Computed values

Co₃NiSn₄ (space group R3, no. 146) | PBEsol | average DOS within approximately ±0.2 eV of the Fermi level: 0.490 states/eV per atom
MgGeO2 (space group P4/nmm) | LDA | hole effective mass (harmonic mean over directions): 1.163 m_e